strontium platinum gold silicide Sr₂Pt₄AuSi₃ (space group P4̄m2, No. 115)
functional: r2SCAN meta-GGA
R at λ = 450 nm: 53 %
R at λ = 550 nm: 52 %
R at λ = 633 nm: 59 %
R at λ = 650 nm: 60 %